The (1 0 0) surface plane of orthorhombic Ac$_{4}$CoCl$_{5}$ in Immm (6.0 Å film) was studied in vdW-DF2 (remark: doubtful: it includes the strain energy of another functional's geometry), where its surface energy equals 0.53 J/m2.
The (0 0 1) surface plane of monoclinic AgBO$_{2}$ in C2/c (3.8 Å film) was studied in MACE-MPA-0 (machine-learned potential), where its surface energy equals 0.41 J/m2.
Within SevenNet-0 (machine-learned potential), the (1 0 0) surface plane of tetragonal SrCaAg in I4mm (9.5 Å film) is found to have a surface energy of 0.38 J/m2.
Within r2SCAN meta-GGA, the (1 1 0) surface plane of tetragonal Pd$_{4}$NiAl$_{5}$ in P4/mmm (4.2 Å film) is found to have a surface energy of 1.44 J/m2.
The (1 1 0) surface plane of monoclinic MgAuBiTe$_{3}$ in P2$_{1}$/m (7.8 Å film) was studied in optB86b-vdW (remark: doubtful: it includes the strain energy of another functional's geometry), where its surface energy equals 0.30 J/m2.
Within GAM, the (001) surface of VF3 in Pnma (7.8 Å film) (remark: doubtful: it includes the strain energy of another functional's geometry) is found to have a surface energy of 0.69 J/m2.
Within DFT (PBEsol), the (0 0 1) surface plane of tetragonal CoGaGe in P4/nmm (10.9 Å film) is found to have a surface energy of 1.47 J/m2.
The (1 1 0) surface plane of tetragonal Y$_{4}$NbN$_{5}$ in I4 (5.3 Å film) was studied in PET-OMat-S (machine-learned potential), where its surface energy equals 1.42 J/m2.
Within r2SCAN+D3(BJ), the (100) surface of Ga5PAs4 in I-4m2 (6.0 Å film) is found to have a surface energy of 0.94 J/m2.
The (11$\bar{2}$0) surface plane of trigonal Sc$_{3}$GeS$_{2}$ in P$\bar{3}$m1 (7.4 Å film) was studied in SG4 (remark: doubtful: it includes the strain energy of another functional's geometry), where its surface energy equals 1.32 J/m2.
The (1 0 0) surface plane of monoclinic YAgS$_{2}$ in P2/m (13.0 Å film) was studied in r2SCAN meta-GGA, where its surface energy equals 0.40 J/m2.
The (0 1 0) surface plane of monoclinic AlCu in P2$_{1}$/m (6.0 Å film) was studied in MS-PBEl (remark: doubtful: it includes the strain energy of another functional's geometry), where its surface energy equals 1.45 J/m2.